{"compound": "AlMe2Cl adsorbed on fluorinated monoclinic ZrO2(-111), with 18.0 F per nm²", "system": "coverage 0.75 per nm², intact", "method": "RPBE-D3//r2SCAN+rVV10", "remark": "not checked against measurements; the surface is metastable, as it has a lower form; at best metastable, as a reacted form is lower in r2SCAN+rVV10; a bond of the surface opens", "binding energy relative to ½ (Me2AlCl)2 in the gas phase (negative = more stable than the free molecule) [eV]": -0.41}
{"compound": "4H-SiC(0001) with 1 ML of OH atop the surface Si atoms", "system": "band of the torsion of CH3 bonded to Si (2 modes per cell) at the reacting site after the step O-H* + SiMe3(NMe2) → O-SiMe3* + HNMe2, 1.0 nm² surface cell", "method": "DFT-PBEsol", "remark": "not checked against measurements; an idealized termination; the product may have lower forms; less sure, as it couples to atoms that were held; rough, from few k-points", "infrared intensity per cell, sum of the two in-plane polarizations [km/mol]": 16}
{"compound": "polar orthorhombic (Pca21) HfO2 with Sr on 3.12% of the cation sites and compensating vacancies on 1.56% of the O sites", "system": "(111) film at -2% biaxial strain, one quasi-random Hf31SrO63 cell", "method": "r2SCAN+rVV10", "ECN of Sr": 6.2, "average bond length l_av of Sr [Å]": 2.420, "ECN of Hf": 6.7, "average bond length l_av of Hf [Å]": 2.114, "ECN of O": 3.4, "average bond length l_av of O [Å]": 2.115}
{"compound": "a-HfO2 (6.7 OH/nm²)", "system": "reaction C3H9Si* + H2O → C3H10OSi + H* at a full inhibitor layer of (dimethylamino)trimethylsilane (bound by SiMe3(NMe2) + H* → SiC3H9* + C2H7N; 2.5 per nm²), surface cell area 1.19 nm²", "method": "HSE06-D3(BJ)//r2SCAN+rVV10", "remark": "r2SCAN+rVV10 missed its lab check on layers' densities and losses; one patch of a glass that a learned potential made", "ΔE_rxn (separated reactants → adsorbed products) [eV]": -0.24, "energy of the separated products relative to the separated reactants [eV]": 0.59, "reaction energy for desorption of the gaseous product [eV]": 0.83}
{"compound": "α-cristobalite SiO2(101) with 4.9 F per nm²", "system": "recoil ejection of F from the surface, kick along the outward normal to the F atom, which has 1 F-Si bond to the surface and is outermost, 1.63 nm² cell at 0 K", "method": "r2SCAN molecular dynamics", "remark": "not checked against measurements", "estimated outward translational energy of the desorbed F atom after a recoil of 8.315 eV [eV]": 0.11, "estimated outward translational energy of the desorbed F atom after a recoil of 10.18 eV [eV]": 2.41}
{"compound": "hydrogen transfer from adsorbed SiH2Br to the Si-terminated TiSi(210) surface (b < c < a setting) to form adsorbed SiHBr", "method": "rev-vdW-DF2", "remark": "this method missed its lab check", "E_a from the adsorbed reactant [eV]": 0.37}
{"compound": "gas-phase reaction GeMe3(NHiPr) → GeMe3 + NHiPr", "method": "r2SCAN-D4//PBE0-D3(BJ)", "remark": "not checked against measurements", "BDE at 298 K [kJ/mol]": 317.6}
{"compound": "dissociation of RuO(Me-amd)* into Ru(Me-amd)* and O* on the Ru(10-15) surface", "system": "Me-amd: N,N'-dimethylacetamidinate", "method": "r2SCAN+rVV10//rev-vdW-DF2", "remark": "this method puts whole depositions too far uphill", "ΔE_r (each adsorbed species calculated separately) [eV]": -0.28}
{"compound": "single I-for-Ti substitution 2.8 Å deep in the Si/Ti-terminated C54-TiSi2(131) slab", "system": "lattice parameters a < b < c, I moves off the lattice site on relaxation", "method": "RPBE on rescaled rev-vdW-DF2 geometries", "remark": "the same calculation in rev-vdW-DF2 missed its lab check on pure metals; a host atom moved far off its site; metastable, as a structure with a displaced host atom lies over 1 eV lower; reference state: metastable, as a structure with a displaced host atom lies lower", "segregation energy ΔE_seg referenced to a like site 4.6 Å beneath the surface (negative values favour this site) [eV]": -0.48}
{"compound": "amorphous InGaZnO4 with 6.9 OH per nm²", "system": "reaction O-Sn(iPr)(NMe2)2* + H2O → O-Sn(iPr)(NMe2)(OH)* + HNMe2 (co-reactant's ligand exchange; following O-H* + Sn(iPr)(NMe2)3 → O-Sn(iPr)(NMe2)2* + HNMe2; the grafted Sn is bonded to two O of the surface), 1.16 nm² cell", "method": "HSE06-D3(BJ)//r2SCAN+rVV10", "remark": "not checked against measurements; one patch of a glass that a learned potential made", "binding energy before reaction (negative if bound) [eV]": -0.86, "overall reaction energy, from separated reactants to separated products [eV]": -0.21, "energy of the separated products relative to the separated reactants, at the best site found [eV]": -0.35, "energy of the adsorbed products relative to the separated reactants, before desorption [eV]": -0.50, "energy cost of desorbing the gaseous product from the surface [eV]": 0.30}
{"compound": "Bi3 Ni1", "space_group": "Pnma, No. 62", "system": "at the r2SCAN equilibrium geometry, lattice constants ordered b < a < c", "method": "r2SCAN with spin–orbit coupling", "remark": "without dispersion, so weakly bound layers or chains may lie too far apart", "average carrier speed at the Fermi level [×10⁵ m/s]": 4.29}
{"compound": "reaction V(SH)(g) + e⁻ → V⁺(g) + SH⁻(g) + e⁻", "method": "PBE0-D3(BJ)//ωB97X-D3(BJ)", "remark": "not checked against measurements", "minimum energy thermochemically required for the reaction at 0 K [eV]": 7.80}